* Al6RhIrNb4 (P-3m1): r²SCAN density 7.445 g/cm³, mean distance to the nearest neighbour 2.600 Å, lattice constant a 5.186 Å, lattice constant c 7.934 Å, mean distance from Ir to its 6 nearest neighbours 2.511 Å, mean distance from Rh to its 6 nearest neighbours 2.489 Å
* In2Al (Fddd), neutral Al-on-In antisite (13-fold site), 36-atom cell, In-rich: r²SCAN defect formation energy 0.1 eV
* TaZr5Sb2 (C2/c), neutral Sb antisite on the Ta site (Sb_Ta), simulation box of 32 atoms: GGA-PBEsol density of states within about 0.4 eV of the Fermi level 0.858 states/eV per atom
* Nb3Ir4Zn (P4/mmm), (110) surface, 10.1 Å film: r2SCAN+D3(BJ)-ATM density of states within about 0.2 eV of the Fermi level 0.861 states/eV per atom
* Mo2V5Nb (I4/mmm), neutral vacant vanadium site (Va_V) (next to 8 V), pure-element reservoirs, 32-atom supercell: r2SCAN+SOC defect formation energy 3.1 eV
* HfTe3Se (Ama2): LDA (remark: doubtful: it includes the strain energy of another functional's geometry) energy of formation -0.6 eV/atom
* ordered In0.5Ga0.5As0.875Sb0.125 (Pm), neutral vacant In site (Va_In) (site 4 of 4), pure-element reservoirs, 32-atom supercell: PET-OMat-S (machine-learned potential) defect formation energy 2.8 eV
* Cs3TeO3F3 (R3), S-for-F substitution (S_F), substituted fraction x = 1/9: GGA-PBEsol substitution energy 4.6 eV
* CuSrBaGe(11-20) slab (R3m), film thickness 6.5 Å: HSE06 (remark: doubtful: it includes the strain energy of another functional's geometry) surface energy 0.6 J/m2
* NiMn3(100) slab (I4/mmm), film thickness 8.7 Å: LDA (remark: doubtful: it includes the strain energy of another functional's geometry) surface energy 3.6 J/m2
* zinc blende AlSb, Cr-for-Al substitution (Cr_Al), substituted fraction x = 1/16: LDA calculated widest gap near the Fermi level 0.323 eV, calculated gap between filled and empty levels 0.000 eV; vs measured: undoped AlSb (F-43m): band gap 1.6 eV (300 K)
* Sc3InGaN5 (Imm2), (010) surface, 9.0 Å film: HISS ionization energy 4.8 eV